Calculated properties

## Cs3KAu2As2 in #6
r²SCAN+rVV10 results
electron effective mass me* along the b direction: 0.28 m_e
electron eff. mass (6° off the (100) normal): 0.46 m_e
electron effective mass at 6° from the c axis: 0.59 m_e